DFT results

anatase TiO₂, substitutional Fe on the Ti site (Fe_Ti), charge +1, spin 3/2, about D2d symmetry, nucleus: Fe with 6 O at 1.85 to 1.86 Å, part of the defect and with the most spin; HSE06 (remark: transition-metal guests' couplings missed their lab check; a lower, rearranged state exists; the orbital term is left out, and may be large); principal value of A(⁵⁷Fe) closest to zero: -15.0 MHz; principal component of the ⁵⁷Fe hyperfine tensor (second largest in magnitude): -15.0 MHz; principal ⁵⁷Fe hyperfine coupling constant of largest magnitude: -15.0 MHz; core polarisation contribution to the ⁵⁷Fe Fermi contact coupling: -32.8 MHz
wurtzite GaN, vacancy–Fe defect pair (V_N–Fe_Ga), charge +1, spin 5/2, about Cs symmetry, nucleus: Fe with 3 N at 1.93 to 1.94 Å, part of the defect and with the most spin; HSE06 (remark: transition-metal guests' couplings missed their lab check; the orbital term is left out, and may be large); principal value of A(⁵⁷Fe) closest to zero: -10.5 MHz; principal component of the ⁵⁷Fe hyperfine tensor (second largest in magnitude): -10.6 MHz; principal ⁵⁷Fe hyperfine coupling constant of largest magnitude: -13.1 MHz; core polarisation contribution to the ⁵⁷Fe Fermi contact coupling: -26.8 MHz
diamond cubic Si (Fd3̄m), Fe in an interstitial position (Feᵢ), charge +1, spin 3/2, about C3v symmetry, nucleus: Fe with 10 Si at 2.42 to 2.80 Å, part of the defect and with the most spin; HSE06 (remark: transition-metal guests' couplings missed their lab check; the orbital term is left out, and may be large); principal value of A(⁵⁷Fe) closest to zero: -9.99 MHz; principal component of the ⁵⁷Fe hyperfine tensor (second largest in magnitude): -16.8 MHz; principal ⁵⁷Fe hyperfine coupling constant of largest magnitude: -16.8 MHz; core polarisation contribution to the ⁵⁷Fe Fermi contact coupling: -29.9 MHz
ordered Hf₀.₅Zr₀.₅O₂ (Pc), substitutional Fe on the Hf site (Fe_Hf), polar orthorhombic phase, Hf and Zr in alternate (001) planes, charge +2, spin 2, about C1 symmetry, nucleus: Fe with 6 O at 1.79 to 1.94 Å, part of the defect and with the most spin; HSE06 (remark: transition-metal guests' couplings missed their lab check; a lower, rearranged state exists; the ground state is unsure; the orbital term is left out, and may be large); principal value of A(⁵⁷Fe) closest to zero: -10.5 MHz; principal component of the ⁵⁷Fe hyperfine tensor (second largest in magnitude): -11.3 MHz; principal ⁵⁷Fe hyperfine coupling constant of largest magnitude: -13.3 MHz; core polarisation contribution to the ⁵⁷Fe Fermi contact coupling: -23.6 MHz
indium gallium zinc oxide (InGaZnO₄) (P2/m), substitutional Fe on the Ga site (Fe_Ga), Ga and Zn ordered in rows, charge 0, spin 5/2, about Cs symmetry, nucleus: Fe with 5 O at 1.89 to 2.17 Å, part of the defect and with the most spin; HSE06 (remark: transition-metal guests' couplings missed their lab check; the orbital term is left out, and may be large); principal value of A(⁵⁷Fe) closest to zero: -19.5 MHz; principal component of the ⁵⁷Fe hyperfine tensor (second largest in magnitude): -19.7 MHz; principal ⁵⁷Fe hyperfine coupling constant of largest magnitude: -19.9 MHz; core polarisation contribution to the ⁵⁷Fe Fermi contact coupling: -29.1 MHz
bixbyite In₂O₃, substitutional Fe on the In site (Fe_In), charge 0, spin 5/2, on the In site with 6 O at a mean 2.19 Å, about C2 symmetry, nucleus: Fe with 6 O at 2.02 to 2.16 Å, part of the defect and with the most spin; HSE06 (remark: transition-metal guests' couplings missed their lab check; the orbital term is left out, and may be large); principal value of A(⁵⁷Fe) closest to zero: -20.9 MHz; principal component of the ⁵⁷Fe hyperfine tensor (second largest in magnitude): -21.0 MHz; principal ⁵⁷Fe hyperfine coupling constant of largest magnitude: -21.1 MHz; core polarisation contribution to the ⁵⁷Fe Fermi contact coupling: -30.1 MHz